Computed values

DFT (r2SCAN) gives a silicon dangling bond (three carbon neighbors) with added bromine near the interface between SiO₂ and the polar faces of 4H-SiC (0.8 Å from the SiO₂/4H-SiC(0001) Si-face interface (interface 1), on the 4H-SiC side) (remark: one site in one model; the site was built around H, so may be tight; a lower structure may be missing; its depth differs with its charge; not checked against measurements) a reaction energy ΔE for passivation with Br₂ molecules as the atom reservoir (ΔE < 0 if exothermic, E_F at midgap in 4H-SiC) of -0.77 eV and a reaction energy of passivation by HBr with 1/2 H₂ released (negative if exothermic), E_F at mid-gap of 4H-SiC of -0.23 eV.
DFT (r2SCAN) gives the N_2O≡Si• dangling bond with added Br, near the Si₄O₅N₂/Si(001) interface (distance from interface 1 into the amorphous Si₄O₅N₂: 4.1 Å) (remark: one site in one model; the site was built around H, so may be tight; a lower structure may be missing; not checked against measurements) a reaction energy ΔE for passivation with a reservoir of Br₂ molecules (Fermi level in the middle of the silicon band gap, negative when exothermic) of -0.31 eV and an energy of passivation by HBr with elimination of 1/2 H₂ (E_F midway between the Si VBM and CBM, negative if exothermic) of 0.22 eV.